Simulation summary

compound & case & method & ionisation energy [eV] \\
\hline
(001)-oriented trirutile O$_{6}$Ta$_{2}$Zn surface & 9.2 Å film & r2SCAN meta-GGA & 8.06 \\